Calculated properties

- Sc-Mg-In compound ScMgIn₄ (space group P4/mmm), wavelength: 300, thickness: 10: GGA-PBE metric chroma (C*) 3, planar-surface αs 25 %, light transmittance τv of a layer of thickness 10 nm under daylight illumination 18 %, spectral bandwidth of optical hyperbolicity 0.00 eV, ΔR between polarizations at 300 nm 4 points
- InPb₂Te (indium lead telluride) (space group R-3m), wavelength: 532, thickness: 10: GGA-PBE metric chroma (C*) 3, planar-surface αs 22 %, light transmittance τv for a 10-nm-thick layer 24 %, spectral bandwidth of optical hyperbolicity 0.00 eV
- BaTl₂Sb (barium thallium antimonide) (space group P4/mmm), wavelength: 633, thickness: 10: GGA-PBEsol metric chroma (C*) 1, planar-surface αs 32 %, light transmittance τv of a layer of thickness 10 nm under daylight illumination 25 %, spectral bandwidth of optical hyperbolicity 0.00 eV, ΔR between polarizations at 633 nm 1 points
- Ca-Y-Pt-Zn compound CaYPtZn (space group F-43m), wavelength: 633, thickness: 10: GGA-PBEsol metric chroma (C*) 2, planar-surface αs 39 %, light transmittance τv for a 10-nm-thick layer 52 %, spectral bandwidth of optical hyperbolicity 0.00 eV
- ordered Ba₀.₅Sr₀.₅Tl₃ (space group P4/mmm), wavelength: 633, thickness: 10: GGA-PBE metric chroma (C*) 6, planar-surface αs 19 %, light transmittance τv of a layer of thickness 10 nm under daylight illumination 44 %, spectral bandwidth of optical hyperbolicity 0.00 eV, ΔR between polarizations at 633 nm 0 points
- Mg₄Al₃Ge₄ (magnesium aluminum germanide) (space group C2/m), wavelength: 300, thickness: 10: GGA-PBEsol metric chroma (C*) 4, planar-surface αs 31 %, light transmittance τv of a layer of thickness 10 nm under daylight illumination 10 %, spectral bandwidth of optical hyperbolicity 0.00 eV, ΔR between polarizations at 300 nm 8 points
- Zr-Ru-Rh-Cu compound ZrRuRhCu (space group F-43m), wavelength: 633, thickness: 10: r²SCAN metric chroma (C*) 4, planar-surface αs 35 %, light transmittance τv of a layer of thickness 10 nm under daylight illumination 24 %, spectral bandwidth of optical hyperbolicity 0.00 eV, ΔR between polarizations at 633 nm 0 points, ⟨σ_abs⟩/V over the 400–700 nm band for a small sphere in H₂O 12.0 μm² per μm³
- RhPd₄InSe (rhodium palladium indium selenide) (space group P4/mmm), wavelength: 633, thickness: 10: GGA-PBEsol metric chroma (C*) 3, planar-surface αs 35 %, light transmittance τv of a layer of thickness 10 nm under daylight illumination 24 %, spectral bandwidth of optical hyperbolicity 0.00 eV, ΔR between polarizations at 633 nm 6 points, ⟨σ_abs⟩/V over the 400–700 nm band for a small sphere in H₂O 17.3 μm² per μm³
- BaPd₂Ge₂ (barium palladium germanide) (space group I4/mmm), wavelength: 633, thickness: 10: GGA-PBE metric chroma (C*) 20, planar-surface αs 44 %, light transmittance τv for a 10-nm-thick layer 41 %, spectral bandwidth of optical hyperbolicity 0.00 eV
- rock salt AsPa, wavelength: 633, thickness: 10: r²SCAN metric chroma (C*) 17, planar-surface αs 53 %, light transmittance τv of a layer of thickness 10 nm under daylight illumination 56 %, spectral bandwidth of optical hyperbolicity 0.00 eV, ΔR between polarizations at 633 nm 0 points
- Ba-Pd-In compound BaPd₂In₂ (space group P4/nmm), wavelength: 532, thickness: 10: GGA-PBEsol metric chroma (C*) 20, planar-surface αs 34 %, light transmittance τv of a layer of thickness 10 nm under daylight illumination 45 %, spectral bandwidth of optical hyperbolicity 0.00 eV, ΔR between polarizations at 532 nm 7 points
- ZrNb3Sn2C2 (space group P3m1), wavelength: 450, thickness: 10: GGA-PBEsol metric chroma (C*) 3, planar-surface αs 42 %, light transmittance τv of a layer of thickness 10 nm under daylight illumination 28 %, spectral bandwidth of optical hyperbolicity 0.00 eV, ΔR between polarizations at 450 nm 1 points